DFT results

[ωB97M(2) with measured sublimation enthalpies] the reaction Ru(CH3)Cp(CO)2(g) + 6 (CH3)2NNH2(g) → Ru(s) + 6 CH3NCH2(g) + 6 HCN(g) + 2 CO(g) + 10 H2(g) (remark: the same calculation in ωB97M-V missed its lab check): change in enthalpy on reaction, ΔH, at 298 K = 8.85 eV
[CCSD(T) with measured sublimation enthalpies] the reaction MoCl5(g) + 5/2 Al(CH3)3(g) → Mo(s) + 5/2 Al(CH3)2Cl(g) + 5/2 CH3Cl(g): change in enthalpy on reaction, ΔH, at 298 K = -3.29 eV
[CCSD(T) with measured sublimation enthalpies] reaction Rh(acac)(CO)2(g) + 19/2 O3(g) → Rh(s) + 3 CO2(g) + 4 CO(g) + 19/2 O2(g) + 7/2 H2O(g), acac: acetylacetonate: change in enthalpy on reaction, ΔH, at 298 K = -33.26 eV